revPBE predicts that PdAu [R-3m] (+3.6% biaxial strain parallel to (10-10)) has a density of states within about 0.2 eV of the Fermi level of 0.628 states/eV per atom and a mean Fermi velocity of 5.247 10⁵ m/s.